{"compound": "Ga₄AlInN₆", "space_group": "#65", "system": "+1.6% axial strain in the [001] direction", "method": "rev-vdW-DF2", "strain-induced change in total energy [meV/atom]": 1.748, "uniaxial stress (+ tensile, − compressive) [GPa]": 3.253}
{"compound": "Hf₁₀Ga₆N", "space_group": "#162", "system": "sheared by +0.75% between the [112̄0] and [11̄00] axes", "method": "PET-MAD-S 1.6 (machine-learned potential)", "strain-induced change in total energy [meV/atom]": 0.243, "shear stress τ [GPa]": 0.609}
{"compound": "ordered ZnGa₁.₅Al₀.₅O₄", "space_group": "#166", "system": "sheared by +5.4% between the [11̄00] and [0001] axes", "method": "MACE-MPA-0+D3(BJ) (machine-learned potential)", "strain-induced change in total energy [meV/atom]": 6.691, "shear stress τ [GPa]": 3.870}
{"compound": "Ti₅Al", "space_group": "#65", "system": "(001)-plane biaxial strain: +1.6%, cell clamped out of plane", "method": "DFT (PBEsol)", "strain-induced change in total energy [meV/atom]": 6.467, "avg. in-plane stress (+ = tension) [GPa]": 3.873}
{"compound": "ZrTe", "space_group": "#187", "system": "+3% axial strain in the [11̄00] direction", "method": "PET-MAD-S 1.6 (machine-learned potential)", "strain-induced change in total energy [meV/atom]": 6.814, "uniaxial stress (+ tensile, − compressive) [GPa]": 2.892}
{"compound": "CsUCuSe₃", "space_group": "#63", "system": "(100)-plane biaxial strain: +1.5%, cell clamped out of plane", "method": "SevenNet-l3i5 (machine-learned potential)", "strain-induced change in total energy [meV/atom]": 2.464, "avg. in-plane stress (+ = tension) [GPa]": 0.842}
{"compound": "In3AlP2Sb2", "space_group": "P3m1", "system": "+1% biaxial strain in the (10-10) plane", "method": "PET-OMAD-S (machine-learned potential)", "strain-induced change in total energy [meV/atom]": 1.507, "avg. in-plane stress (+ = tension) [GPa]": 0.871}
{"compound": "C₁₀H₄Cl₅NO₂S", "space_group": "#2", "system": "-2% axial strain in the [001] direction", "method": "BEEF-vdW", "strain-induced change in total energy [meV/atom]": 0.240, "uniaxial stress (+ tensile, − compressive) [GPa]": -0.177}
{"compound": "wolframite-type GaTaO₄", "system": "(001)-plane biaxial strain: +3%, cell clamped out of plane", "method": "MACE-MPA-0+D3(BJ) (machine-learned potential)", "strain-induced change in total energy [meV/atom]": 25.03, "avg. in-plane stress (+ = tension) [GPa]": 11.36}
{"compound": "In₇Te", "space_group": "#225", "system": "+1.6% axial strain along [111] at fixed cross-section", "method": "hybrid DFT (HSE06)", "strain-induced change in total energy [meV/atom]": 0.750, "uniaxial stress (+ tensile, − compressive) [GPa]": 0.624}
{"compound": "pyrite-type PbO2", "space_group": "Pa-3", "system": "+1% biaxial strain in the (001) plane, other dimensions held", "method": "MACE-MPA-0 (machine-learned potential)", "strain-induced change in total energy [meV/atom]": 2.618, "avg. in-plane stress (+ = tension) [GPa]": 3.026}
{"compound": "Ni₄AgPdSn₈", "space_group": "#12", "system": "-2% (001) biaxial strain", "method": "MACE-MPA-0 (machine-learned potential)", "strain-induced change in total energy [meV/atom]": 6.032, "avg. in-plane stress (+ = tension) [GPa]": -2.386}